{"compound": "nickel disulfide", "space_group": "P21/c, monoclinic", "system": "atomically thin sheet, 1 monolayer", "method": "hybrid DFT (HSE06)", "electron affinity χ [eV]": 3.74}
{"compound": "Ir3Ta", "space_group": "R-3m, rhombohedral", "system": "(0001) facet, thickness t = 17.8 Å", "method": "HSE12s", "remark": "doubtful: it includes the strain energy of another functional's geometry", "surface energy γ [J/m^2]": 3.09}
{"compound": "InPt2Ca", "space_group": "P63/mmc, hexagonal", "system": "(10-10) facet, thickness t = 7.9 Å", "method": "r²SCAN+SOC", "remark": "doubtful", "density of states N(E) averaged over approximately E_F ± 0.2 eV [states/eV per atom]": 0.441}
{"compound": "TaRuRhNi", "space_group": "Pmmm", "system": "Pt substituting for Ru, 1 in 8", "method": "MACE-MPA-0 (machine-learned potential)", "substitutional energy [eV]": -0.95}
{"compound": "AlCoY2", "space_group": "P4/mmm, tetragonal", "method": "r²SCAN-L", "remark": "doubtful: it includes the strain energy of another functional's geometry", "formation energy per atom [eV atom⁻¹]": -0.39}
{"compound": "Ni5Co", "space_group": "Cmmm, orthorhombic", "method": "SevenNet-0 (machine-learned potential)", "modulus of rigidity (Hill average) [GPa]": 78.90, "Young's modulus (Voigt–Reuss–Hill average) [GPa]": 211.5, "Hill-averaged Poisson ratio": 0.340, "polycrystalline longitudinal sound velocity [km/s]": 6.023, "shear sound speed (polycrystalline) [km/s]": 2.964, "Debye temperature Θ_D from the average sound velocity [K]": 447.4}
{"compound": "Al2Ti5N3", "space_group": "R-3m, rhombohedral", "system": "neutral titanium vacancy (site 1 of 3), 40-atom simulation cell", "method": "DFT (PBEsol)", "density of states N(E) averaged over approximately E_F ± 0.4 eV [states/eV per atom]": 0.442}
{"compound": "Ga5AlN4P2", "space_group": "P3", "method": "DFT (PBEsol)", "calculated max. energy gap near E_F [eV]": 0.407, "calculated highest occupied to lowest unoccupied eigenvalue gap [eV]": 0.407}
{"compound": "ZrSn3S7Se", "space_group": "Pm", "method": "rVV10", "modulus of rigidity (Hill average) [GPa]": 18.80, "Young's modulus (Voigt–Reuss–Hill average) [GPa]": 47.84, "Hill-averaged Poisson ratio": 0.272}
{"compound": "ZrMoAl6", "space_group": "P4/mmm", "method": "r²SCAN-L", "density of states N(E) averaged over approximately E_F ± 0.4 eV [states/eV per atom]": 0.364}
{"compound": "In3Se", "space_group": "R-3m, rhombohedral", "system": "(11-20) facet, thickness t = 5.9 Å", "method": "DFT (PBEsol)", "work function φ [eV]": 4.00}
{"compound": "ReWTaS6", "space_group": "Cm, monoclinic", "system": "atomically thin sheet, 1 monolayer", "method": "rVV10", "calculated VBM–CBM gap [eV]": 1.21}
{"compound": "Ru4VZr5", "space_group": "P4/mmm, tetragonal", "method": "DFT (PBEsol)", "remark": "not the ground state; doubtful", "formation energy per atom [eV atom⁻¹]": -0.47}
{"compound": "CuIn4", "space_group": "P4/nbm", "method": "DFT (r2SCAN)", "remark": "doubtful", "volume [Å^3/atom]": 23.9}
{"compound": "Zn4Mg4S5Se3", "space_group": "P3m1, trigonal", "method": "r²SCAN+rVV10", "calculated max. energy gap near E_F [eV]": 2.201, "calculated highest occupied to lowest unoccupied eigenvalue gap [eV]": 2.201}
{"compound": "In3Ga2Al2As7", "space_group": "P1", "system": "neutral Ga interstitial, 28-atom cell, from the pure elements", "method": "DFT (r2SCAN)", "remark": "doubtful", "E_f [eV]": 2.97}
{"compound": "Zr6C3O2", "space_group": "C2/m, monoclinic", "method": "DFT (PBEsol)", "lowest Γ-point phonon frequency excluding acoustic modes (imaginary reported as negative) [cm-1]": 181.6}
{"compound": "Al3GaPAs3", "space_group": "P3m1, trigonal", "system": "neutral gallium vacancy, 32-atom simulation cell", "method": "DFT-LDA", "largest single-site spin moment (m_max) [μB]": 0.152}
{"compound": "H6AlO4I", "space_group": "C2/c, monoclinic", "system": "sulfur-for-iodine substitution, site fraction 1/4", "method": "DFT (r2SCAN)", "substitutional energy [eV]": 2.50}
{"compound": "NbRbCsCl4Br2", "space_group": "I-4m2, tetragonal", "method": "DFT (PBEsol)", "bulk modulus K [GPa]": 13}
{"compound": "In2ZnTi9", "space_group": "P4/mmm, tetragonal", "system": "neutral zinc antisite on the titanium site (site 2 of 4), 24-atom simulation cell", "method": "SOGGA", "density of states N(E) averaged over approximately E_F ± 0.4 eV [states/eV per atom]": 1.283}
{"compound": "Ga2CuAsSe2", "space_group": "I-4m2, tetragonal", "system": "germanium-for-arsenic substitution, site fraction 1/9", "method": "DFT (r2SCAN)", "substitutional energy [eV]": 0.96}
{"compound": "Ni3AgSn2Sb", "space_group": "Cm", "system": "(010) surface, 4.1 Å film", "method": "DFT-LDA", "remark": "doubtful: it includes the strain energy of another functional's geometry", "surface energy γ [J/m^2]": 1.20}
{"compound": "Zn4SiGe3O12", "space_group": "P-1, triclinic", "method": "DFT (r2SCAN)", "formation energy per atom [eV atom⁻¹]": -1.85}
{"compound": "GaCd2AgTe4", "space_group": "I-42m, tetragonal", "system": "tin-for-gallium substitution, site fraction 1/4", "method": "r²SCAN+D3(BJ)", "substitutional energy [eV]": 1.19}
{"compound": "Ca4HfNb3N8", "space_group": "R-3m", "system": "neutral N vacancy (next to 3 Ca and 3 Nb), 32-atom cell", "method": "HISS", "density of states N(E) averaged over approximately E_F ± 0.4 eV [states/eV per atom]": 0.241}
{"compound": "Ti5Sb3", "space_group": "I4/mcm, tetragonal", "method": "PET-OMat-S (machine-learned potential)", "elastic stiffness constant C44 [GPa]": 30.69, "Hill-averaged Poisson ratio": 0.312, "polycrystalline longitudinal sound velocity [km/s]": 5.171, "shear sound speed (polycrystalline) [km/s]": 2.702, "Debye temperature Θ_D from the average sound velocity [K]": 338.2}
{"compound": "Zn2CdMgTe4", "space_group": "R3m, rhombohedral", "system": "(11-20) facet, thickness t = 11.0 Å", "method": "DFT (r2SCAN)", "calculated VBM–CBM gap [eV]": 2.16}
{"compound": "Zn2Ba2PAsO", "space_group": "Cm, monoclinic", "system": "(010) facet, thickness t = 4.0 Å", "method": "DFT (r2SCAN)", "average nearest-neighbour interatomic distance [Å]": 2.235, "vertical distance between the film's topmost and bottommost nuclei [Å]": 2.240, "minimum interatomic distance [Å]": 1.969}
{"compound": "Cu4Pt5Co", "space_group": "P4/mmm, tetragonal", "system": "(110) facet, thickness t = 7.7 Å", "method": "DFT (PBEsol)", "work function φ [eV]": 5.29}
{"compound": "BaRbBr3", "space_group": "Pmmn, orthorhombic", "system": "(100) facet, thickness t = 12.2 Å", "method": "r²SCAN+rVV10", "surface energy γ [J/m^2]": 0.31}
{"compound": "MoCrY2CSi2", "space_group": "Cm, monoclinic", "system": "(010) facet, thickness t = 7.4 Å", "method": "hybrid DFT (HSE06)", "remark": "doubtful: it includes the strain energy of another functional's geometry", "surface energy γ [J/m^2]": 2.18}